HfAuAl (P-6m2) / GGA-PBEsol / density of states within about 0.2 eV of the Fermi level 0.506 states/eV per atom / mean Fermi velocity 4.938 10⁵ m/s / shear modulus (Hill average) 73.40 GPa / Young's modulus (Hill average) 188.9 GPa / elastic constant C11 266.7 GPa / elastic constant C12 110.9 GPa
Ni5PtCoFe3 (Pm) / r²SCAN (remark: doubtful: it includes the strain energy of another functional's geometry) / energy of mixing from Fe3Pt2Ni5 and Fe3Co2Ni5 in the P2/m structure 6.536 meV/atom
Ti2W2AlC3 (P63mc) / GGA-PBEsol / density of states within about 0.4 eV of the Fermi level 0.281 states/eV per atom / shear modulus (Hill average) 172.2 GPa / Young's modulus (Hill average) 416.0 GPa / elastic constant C11 484.6 GPa / elastic constant C12 126.9 GPa / elastic constant C13 131.8 GPa
Ga3AlMg2Ge2N8 (Cm) / r²SCAN / density 4.877 g/cm³ / mean distance to the nearest neighbour 1.879 Å / lattice constant a 11.07 Å / lattice constant b 6.359 Å / lattice constant c 6.428 Å / β of the conventional cell 125.4 °
ZrHf3Mg3 (P63/m), neutral Hf vacancy, pure-element reservoirs, 28-atom supercell / DFT-LDA (remark: doubtful: it includes the strain energy of another functional's geometry) / defect formation energy 1.96 eV
Pd9CoFe2 (P4/mmm), Ni replacing Co, 1 out of 4 / vdW-DF2 (remark: doubtful: it includes the strain energy of another functional's geometry) / substitution energy -0.06 eV
H2CoO2 (P-3m1), two-dimensional crystal, layer count 3 / DFT-LDA / net moment 0.60 μB/atom
InAgCdMgS4 (Cm) / r²SCAN / bulk modulus 57 GPa
BaFeO3 (Pm-3m), Y substituting for Ba, 1 in 7 / PBEsol+DMFT / largest lasting moment of a d shell in the paramagnet 3.861 μB / largest instantaneous moment of a d shell 4.008 μB
GaIn5P4Sb2 (P3m1), neutral In vacancy (site 5 of 5), pure-element reservoirs, 36-atom supercell / mBEEF (remark: doubtful: it includes the strain energy of another functional's geometry) / defect formation energy 1.73 eV
SrMgSi (Pnma), (100) surface, 15.5 Å film / HSE / ionization energy 4.42 eV
In4CaSr2O9 (R32) / HSE / density 5.884 g/cm³ / mean distance to the nearest neighbour 2.200 Å / lattice constant a 5.743 Å / lattice constant c 24.26 Å / mean distance from Sr to its 3 nearest neighbours 2.487 Å / mean distance from Ca to its 3 nearest neighbours 2.262 Å